We ran DFT (r2SCAN) on AlP (space group F-43m) doped with 7.6×10²⁰ cm⁻³ Cd occupying 3.12% of the Al sublattice (periodic array of neutral dopants, at the undoped r2SCAN lattice) (remark: the same calculation in HSE06 missed its lab check) and found that its change from spin-orbit coupling in the optical effective mass (undoped host with as many holes in rigid bands) is 5 %.

When BAs (space group F-43m) doped with 5.7×10²⁰ cm⁻³ Be occupying 1.56% of the B sublattice (periodic array of neutral dopants, at the undoped r2SCAN lattice) is calculated with DFT (r2SCAN) (remark: the same calculation in HSE06 missed its lab check), the change from spin-orbit coupling in the optical effective mass (undoped host with as many holes in rigid bands) is 14 %.

We ran r2SCAN on r2SCAN+rVV10 geometries on 2H-MoTe$_{2}$ (P63/mmc) with a substitutional Sb_Te density of 5.4×10²⁰ cm⁻³ (2.08% of the Te sublattice) (bulk layered crystal, periodic array of neutral dopants, at the undoped r2SCAN+rVV10 lattice) (remark: the same calculation in HSE06 missed its lab check) and found that its change from spin-orbit coupling in the optical effective mass (undoped host with as many holes in rigid bands) is -1 %.

When Ia-3 In$_{2}$O$_{3}$ with 4.8×10²⁰ H atoms/cm³ occupying 1.04% of the O positions (periodic array of neutral dopants, at the undoped r2SCAN lattice) is calculated with DFT (r2SCAN) (remark: the same calculation in HSE06 missed its lab check), the change from spin-orbit coupling in the optical effective mass (undoped host with as many electrons in rigid bands) is 0.0 %.

We ran DFT (r2SCAN) on heavily iodine-doped β-Ga$_{2}$O$_{3}$ (C2/m) with dopants occupying 5.56% of the oxygen sites (3.2×10²¹ atoms/cm³) (periodic array of neutral dopants, site beside 3 Ga (1 of them tetrahedral), at the undoped r2SCAN lattice) (remark: the same calculation in HSE06 missed its lab check) and found that its change from spin-orbit coupling in the optical effective mass (undoped host with as many electrons in rigid bands) is 0.0 %.

We ran DFT (r2SCAN) on InAlP$_{2}$ in the P-4m2 structure with 3.12% substitution of Al by Si (3.4×10²⁰ cm⁻³) (ordered alloy, periodic array of neutral dopants, at the undoped r2SCAN lattice) (remark: the same calculation in HSE06 missed its lab check) and found that its change from spin-orbit coupling in the optical effective mass (undoped host with as many electrons in rigid bands) is 2 %.

We ran DFT (r2SCAN) on crystalline germanium (Fd-3m) with 6.8×10²⁰ cm⁻³ of vanadium impurities occupying 1.56% of the lattice sites (periodic array of neutral dopants, at the undoped r2SCAN lattice, conduction band edge taken at L) (remark: the same calculation in HSE06 missed its lab check) and found that its change from spin-orbit coupling in the optical effective mass (undoped host with as many holes in rigid bands) is 14 %.

We ran DFT (r2SCAN) on GaP (F-43m) with 6.25% of the Ga atoms replaced by Cd (1.5×10²¹ cm⁻³) (periodic array of neutral dopants, at the undoped r2SCAN lattice) (remark: the same calculation in HSE06 missed its lab check) and found that its change from spin-orbit coupling in the optical effective mass (undoped host with as many holes in rigid bands) is 3 %.